Simulation summary

| compound | system | method | remark | C_Q(¹⁷O) [MHz] |
|---|---|---|---|---|
| amorphous InGaZnO4 (cooled at 270 K/ps) | O atom (bonded to 1 In and 2 Ga; 2.74 Å from the defect) at interstitial H (charge -1; as H on metal; nearest metals Ga at 1.6 Å, Ga at 2.3 Å, In at 2.5 Å, Ga at 3.0 Å and Ga at 3.2 Å) | LAK on r²SCAN geometries | such values missed their lab check; a learned potential made the glass; usually not the lowest form at this charge | 3.76 |